amorphous HfO2 with 6.7 OH per nm², tetrakis(dimethylamido)hafnium adsorbed on a full inhibitor layer of pinacolborane (bound by HBpin + H* → BC6H12O2* + H2; 3.3 per nm²), 1.19 nm² cell; transition-state theory on r2SCAN+rVV10 (remark: not checked against measurements; one patch of a glass that a learned potential made; with estimated vibrations); decadic logarithm of the molecular desorption rate constant in s⁻¹ at 150 °C: 12.4